Calculated properties

1. YPd2Al3 [P6/mmm], +1.5% equibiaxial strain in (10-10): r2SCAN frequency of the lowest Γ-point optical mode (negative values denote imaginary frequencies) 119.9 1/cm
2. W3VC4 [Amm2]: PET-MAD-S 1.6 (machine-learned potential) frequency of the lowest Γ-point optical mode (negative values denote imaginary frequencies) 178.2 1/cm
3. W2N (ditungsten nitride) [P63/mmc]: WC frequency of the lowest Γ-point optical mode (negative values denote imaginary frequencies) 45.88 1/cm
4. GaAl2As3 [P3m1], +1.6% equibiaxial strain in (11-20): PBEsol frequency of the lowest Γ-point optical mode (negative values denote imaginary frequencies) 58.98 1/cm, average lattice thermal conductivity at room temperature 33.66 W m⁻¹ K⁻¹, lattice contribution to the thermal conductivity normal to the c axis at room temperature 37.41 W m⁻¹ K⁻¹, c-axis component of the lattice thermal conductivity tensor at room temperature 26.15 W m⁻¹ K⁻¹, average lattice thermal conductivity of the isotopically pure crystal at room temperature 33.95 W m⁻¹ K⁻¹
5. CaV2O6 [C2/m], +1% uniaxial strain along [001]: r2SCAN frequency of the lowest Γ-point optical mode (negative values denote imaginary frequencies) 111.9 1/cm, average electronic part of the relative permittivity 3.738, static refractive index n(0) averaged over directions 1.933
6. Na2PbSnCl6 [R3]: PBEsol frequency of the lowest Γ-point optical mode (negative values denote imaginary frequencies) 52.67 1/cm, average electronic part of the relative permittivity 3.775, static refractive index n(0) averaged over directions 1.943, refractive index difference ne − no 0.000
7. MgZn3S4 [P-43m]: LDA frequency of the lowest Γ-point optical mode (negative values denote imaginary frequencies) 90.11 1/cm, average electronic part of the relative permittivity 5.640, static refractive index n(0) averaged over directions 2.375, refractive index difference ne − no 0.000
8. Ba2Mg3Si [R-3m]: HSEsol frequency of the lowest Γ-point optical mode (negative values denote imaginary frequencies) 47.51 1/cm
9. BaY2Se3 [P-3m1]: PBEsol frequency of the lowest Γ-point optical mode (negative values denote imaginary frequencies) 82.80 1/cm
10. Sn2SiS2Se4 [P3m1], P = 1 GPa: HSE06+D3 frequency of the lowest Γ-point optical mode (negative values denote imaginary frequencies) 17.14 1/cm
11. Ga3AlBi3N [Pmm2]: r2SCAN frequency of the lowest Γ-point optical mode (negative values denote imaginary frequencies) -63.77 1/cm
12. Hf5Mo [Cmmm]: HSE06 frequency of the lowest Γ-point optical mode (negative values denote imaginary frequencies) 57.58 1/cm
13. CrCo8 [I4/mmm]: PBEsol (remark: doubtful) frequency of the lowest Γ-point optical mode (negative values denote imaginary frequencies) 177.8 1/cm
14. SrAg3Ga2 [P6/mmm]: HSE06 frequency of the lowest Γ-point optical mode (negative values denote imaginary frequencies) 58.01 1/cm
15. ordered Mg0.5Hg0.5Te [P-4m2]: HSE06 frequency of the lowest Γ-point optical mode (negative values denote imaginary frequencies) 34.75 1/cm
16. Mg2Pb3S5 [R-3m], uniaxial strain ε = +2% along [1-100]: MACE-MPA-0 (machine-learned potential) frequency of the lowest Γ-point optical mode (negative values denote imaginary frequencies) 31.87 1/cm
17. Hf2TaAu [P4/mmm]: optPBE-vdW frequency of the lowest Γ-point optical mode (negative values denote imaginary frequencies) 83.30 1/cm
18. Cd2Pb3S3Se2 [Imm2], on the lattice of Cd2Hg3S3Se2: PET-OMAD-S (machine-learned potential) frequency of the lowest Γ-point optical mode (negative values denote imaginary frequencies) -78.79 1/cm
19. PbB2SnO6 [R-3], +2% uniaxial strain along [0001]: r2SCAN frequency of the lowest Γ-point optical mode (negative values denote imaginary frequencies) 81.20 1/cm, average electronic part of the relative permittivity 3.684, static refractive index n(0) averaged over directions 1.919, refractive index difference ne − no -0.073
20. Ca2AuPd [P4/mmm]: HISS+SOC frequency of the lowest Γ-point optical mode (negative values denote imaginary frequencies) 28.91 1/cm
21. half-Heusler TiRhSb [F-43m]: PET-OMat-S (machine-learned potential) frequency of the lowest Γ-point optical mode (negative values denote imaginary frequencies) 198.4 1/cm, average lattice thermal conductivity at room temperature 19.75 W m⁻¹ K⁻¹, average lattice thermal conductivity of the isotopically pure crystal at room temperature 20.04 W m⁻¹ K⁻¹
22. GaS (gallium monosulfide) [R-3m]: PET-OMat-S+D3(BJ) (machine-learned potential) frequency of the lowest Γ-point optical mode (negative values denote imaginary frequencies) 64.97 1/cm
23. Cs4Sr4AsPBi2 [I4mm]: MACE-MPA-0+D3(BJ) (machine-learned potential) frequency of the lowest Γ-point optical mode (negative values denote imaginary frequencies) 28.95 1/cm
24. GeVCSn [Cc], P = 5 GPa: PBEsol frequency of the lowest Γ-point optical mode (negative values denote imaginary frequencies) 53.83 1/cm
25. MgSc2HfO6 [R-3]: PET-OMAD-S+D3(BJ) (machine-learned potential) frequency of the lowest Γ-point optical mode (negative values denote imaginary frequencies) 129.2 1/cm, average lattice thermal conductivity at room temperature 8.628 W m⁻¹ K⁻¹, lattice contribution to the thermal conductivity normal to the c axis at room temperature 10.16 W m⁻¹ K⁻¹, c-axis component of the lattice thermal conductivity tensor at room temperature 5.563 W m⁻¹ K⁻¹, average lattice thermal conductivity of the isotopically pure crystal at room temperature 8.670 W m⁻¹ K⁻¹
26. Nb5Cr [Cmmm]: r2SCAN frequency of the lowest Γ-point optical mode (negative values denote imaginary frequencies) 124.4 1/cm
27. NiAgIn4 [P4/mmm], P = 3 GPa: PET-OMat-S (machine-learned potential) frequency of the lowest Γ-point optical mode (negative values denote imaginary frequencies) 79.44 1/cm
28. Zn2C [P63/mmc], on the lattice of Al2C: r2SCAN frequency of the lowest Γ-point optical mode (negative values denote imaginary frequencies) 23.16 1/cm
29. K2SrMgBi2 [P-4m2]: PBE0 frequency of the lowest Γ-point optical mode (negative values denote imaginary frequencies) 46.44 1/cm
30. MoIr [P4/mmm], cell parameters taken from VIr: r2SCAN frequency of the lowest Γ-point optical mode (negative values denote imaginary frequencies) 171.7 1/cm
31. SnO [Pmn21], +2% biaxial strain in the (001) plane: r²SCAN+rVV10 frequency of the lowest Γ-point optical mode (negative values denote imaginary frequencies) 103.7 1/cm
32. Hf3Ti2In [Cmmm]: PBEsol frequency of the lowest Γ-point optical mode (negative values denote imaginary frequencies) 97.64 1/cm